compound	system	functional	remark	result
Cl occupying Mo sites at the (211) twin boundary of C11b MoSi2	0.85 nm² per solute atom	GGA-PBEsol	not checked against measurements; the solute relaxes over 1 Å off that site	E_seg,min (from a substitutional site in bulk MoSi2, negative if bound) -2.11 eV
C substituting for Si at the coincidence interface of tetragonal MoSi2(110) with β-Si3N4(0001)	substituting at the Si site of greatest compression, areal density one solute per 0.53 nm², 3:1 cell matching, rotation angle 29.9°, Si3N4 in-plane strains of 3.1% and 2.8%	r²SCAN	not checked against measurements; an idealized interface, with no sites tried inside the Si3N4; the solute relaxes over 1 Å off that site	segregation energy from substitutional solution in the MoSi2 bulk (negative when the solute is bound) -1.59 eV
Cl substituting for Mo at the coincidence interface of tetragonal MoSi2(110) with N-terminated wurtzite AlN(000-1)	substituting on the most open Mo site, one solute atom per 0.71 nm², matched at 4:9 surface cells, rotated by 0.1°, AlN strained by -2.8% and -3.1%	r²SCAN	not checked against measurements; an idealized interface, with no sites tried inside the AlN; the solute relaxes over 1 Å off that site	segregation energy from substitutional solution in the MoSi2 bulk (negative when the solute is bound) -3.14 eV
P substituting for Si at the coincidence interface of tetragonal MoSi2(110) with Si-terminated 3C-SiC(111)	one solute atom per 0.71 nm², matched at 4:9 surface cells, rotated by 0.1°, SiC strained by -2% and -2.3%	r²SCAN	not checked against measurements; an idealized interface, with no sites tried inside the SiC	E_seg,min (from a substitutional site in bulk MoSi2, negative if bound) -0.69 eV
P occupying Si sites at the coincidence-lattice interface of tetragonal MoSi2(110) against Ti-terminated TiN(111)	area per solute 0.71 nm², supercell with 4:9 surface cells, rotation angle 0.1°, in-plane strains in TiN of 0.9% and 0.6%	r²SCAN	not checked against measurements; an idealized interface, with no sites tried inside the TiN	E_seg,min (from a substitutional site in bulk MoSi2, negative if bound) -0.65 eV
B substituting for Si at the coincidence interface of tetragonal MoSi2(110) with Ta-terminated WC-type TaN(0001)	substituting at the Si site of greatest compression, areal density one solute per 0.71 nm², 4:9 cell matching, rotation angle 0.1°, TaN in-plane strains of 2.8% and 2.5%	r²SCAN	not checked against measurements; an idealized interface, with no sites tried inside the TaN	segregation energy from substitutional solution in the MoSi2 bulk (negative when the solute is bound) -0.40 eV
Si substituting for Mo at the coincidence interface of tetragonal MoSi2(110) with bcc Ta(110)	substituting on the most compressed Mo site, one antisite atom per 1.06 nm², matched at 3:7 surface cells, rotated by 24.7°, Ta strained by 1.4% and -3.1%	r²SCAN	not checked against measurements; an idealized interface, with no sites tried inside the Ta	segregation energy from substitutional solution in the MoSi2 bulk (negative when the solute is bound) -1.43 eV
Mo substituting for Si at the metastable form of the coincidence interface of tetragonal MoSi2(110) with O-terminated α-quartz SiO2(0001)	interface area per antisite atom 1.59 nm², commensurate at 9:7 surface cells, 19° twist, SiO2 strains 4.4% / 4%	RPBE	not checked against measurements; an idealized interface, with no sites tried inside the SiO2; the partner has distorted; the clean interface may be only metastable	E_seg,min (from a substitutional site in bulk MoSi2, negative if bound) -2.98 eV